At the GGA-PBE level, Mg3Cd3S3TeSe2 [P31m] shows a B_0 of 47 GPa.

According to GGA-PBEsol, a (010)-oriented Ge2SiN4 surface [P2_1/m] (t_film = 6.0 Å) has an ionization potential (IP) of 6.25 eV.

According to PET-OMat-S (machine-learned potential), NiIn4 [Ccce] has a lowest optical phonon frequency at Γ (imaginary shown as negative) of 20.54 1/cm.

According to r²SCAN, Ta3Zr2NbN3 [Cm] has an E_form of -1.18 eV/atom.

At the r²SCAN level, ordered Ga0.5Al0.5Sb0.5As0.5 [Pm] shows a CBM effective mass of 0.05 m₀.

At the GGA-PBE level, As_S in tetragonal silicon disulfide [I-42d] (x_As = 25%) shows a theoretical largest spacing between adjacent energy levels near the Fermi level of 1.279 eV.

According to MACE-MPA-0+D3(BJ) (machine-learned potential), K2H4PN [Pm] (remark: doubtful: the cell and its end members may not have kept one structure) has an energy relative to the composition-weighted average of KH2N and KH2P in their P21/m forms of 24.02 meV/atom.

At the GGA-PBE level, a (100)-oriented ordered Ga0.8Al0.2As surface [I-4] (t_film = 13.5 Å) shows an E_vac − E_CBM of 3.51 eV.

At the DFT-LDA level, CdI2-type cobalt dioxide (remark: doubtful: the pseudopotential, basis or grid may have caused an error) shows a near-Fermi-level density of states (DOS, window half-width ≈ 0.2 eV) of 0.816 states/eV per atom, a spin polarisation near the Fermi level of -61.37 % and a largest local magnetic moment (spin contribution) of 0.676 μB.

According to r²SCAN, F_O (4-fold site) in H2FeSO5 [C2/c] (1 out of 20) (remark: doubtful) has a theoretical largest spacing between adjacent energy levels near the Fermi level of 0.865 eV.

At the GGA-PBEsol level, ordered In0.5Al0.5P0.5As0.5 [Cm] shows a unit-cell parameter a of 7.053 Å, a cell length b of 4.072 Å, a lattice constant c of 7.096 Å, a volumetric mass density of 4.277 g/cm³, a mean nearest-neighbour (NN) spacing of 2.470 Å and an average bond length from Al to its 4 closest atoms of 2.446 Å.

According to HSE, Cs2InAlBr4Cl2 [I4/mmm] has a theoretical band gap of 2.72 eV.